Computed values

Q: What does TM give for Ti4AlSb (space group C2/m, monoclinic) (remark: doubtful: it includes the strain energy of another functional's geometry)?
A: The E_f is -0.42 eV per atom.